First-principles data

| formula | case | functional | remark | E_b (positive if bound) vs. interstitial F 7.0 Å into amorphous InGaZnO4, E_F at the conduction band minimum of amorphous InGaZnO4 [eV] |
|---|---|---|---|---|
| N_O accompanied by added F near the interface of an a-SiO2 layer on a-InGaZnO4 (model #2) | 6.4 Å into the amorphous InGaZnO4 from interface 1 | HSE06 | one site in one model; its depth differs with its charge; not checked against measurements | 0.55 |